Task: estimate the TASK on r2SCAN geometries result for Cd-site-doped CdTe (F-43m) with 9.0×10²⁰ Al atoms per cm³ (6.25% of that sublattice) (periodic dopant array, charge state q = 0, cell fixed to the undoped r2SCAN+rVV10 lattice, no SOC) (remark: not checked against measurements).
Answer: rigid-band Fermi level above the CBM of the pristine host at the same electron density 1.025 eV and DOS at the Fermi level in the rigid-band approximation (undoped host, same electron density) 5.3e+21 per eV per cm³

Task: estimate the TASK on r2SCAN geometries result for crystalline BAs (F-43m) containing 3.12 Si_B impurities per hundred B sites (1.1×10²¹ cm⁻³) (periodic dopants in the neutral charge state, lattice vectors of the r2SCAN-relaxed undoped host, spin-orbit effects omitted) (remark: not checked against measurements).
Answer: rigid-band Fermi level above the CBM of the pristine host at the same electron density 0.313 eV and DOS at the Fermi level in the rigid-band approximation (undoped host, same electron density) 6.2e+21 per eV per cm³

Q: What does DFT-r2SCAN give for GaAlAs2 (P-4m2) with a substitutional Si concentration of 3.4×10²⁰/cm³ (3.12% of Al lattice sites) (non-SOC calculation, ordered alloy host at its undoped r2SCAN lattice constants, periodic neutral impurity array) (remark: not checked against measurements; the sampled k-points may miss some valleys)?
A: The ε_F − ε_c is 0.349 eV.

Q: What does TASK on r2SCAN geometries give for wurtzite CdS, space group P6₃mc (No. 186), doped with Ga at 2.78% of the Cd sites (5.5×10^20 cm^-3) (periodic dopant array, charge state q = 0, cell fixed to the undoped r2SCAN+rVV10 lattice, no SOC) (remark: not checked against measurements)?
A: The Fermi level referenced to the CBM in the charged, jellium-compensated undoped cell with as many conduction electrons is 0.830 eV.

Task: estimate the LAK on r2SCAN geometries result for wurtzite CdSe, space group P6₃mc (No. 186), doped with Br at 2.78% of the Se sites (4.9×10^20 cm^-3) (periodic dopant array, charge state q = 0, cell fixed to the undoped r2SCAN+rVV10 lattice, no SOC) (remark: not checked against measurements).
Answer: rigid-band Fermi level above the CBM of the pristine host at the same electron density 1.016 eV and DOS at the Fermi level in the rigid-band approximation (undoped host, same electron density) 1.1e+21 per eV per cm³

Q: What does LAK on r2SCAN geometries give for Sb-site-doped GaSb (F-43m) with 5.5×10²⁰ S atoms per cm³ (3.12% of that sublattice) (periodic dopant array, charge state q = 0, cell fixed to the undoped r2SCAN+rVV10 lattice, no SOC) (remark: not checked against measurements)?
A: The rigid-band Fermi level above the CBM of the pristine host at the same electron density is 0.464 eV and the DOS at the Fermi level in the rigid-band approximation (undoped host, same electron density) is 3.2e+21 per eV per cm³.

Task: estimate the LAK on r2SCAN geometries result for MgZnO2 (Pmc21) with Nb on 6.25% of the Zn sites (1.3×10²¹ cm⁻³) (ordered alloy, periodic array of neutral dopants, at the undoped r2SCAN lattice, no spin-orbit coupling) (remark: not checked against measurements).
Answer: ε_F − ε_c 1.033 eV

Q: What does DFT-r2SCAN give for cubic ZnS (F-43m) with Cl on 6.25% of the S sites (1.6×10²¹ cm⁻³) (periodic array of neutral dopants, at the undoped r2SCAN lattice, no spin-orbit coupling) (remark: not checked against measurements; the sampled k-points may miss some valleys)?
A: The Fermi level referenced to the CBM in the charged, jellium-compensated undoped cell with as many conduction electrons is 1.183 eV.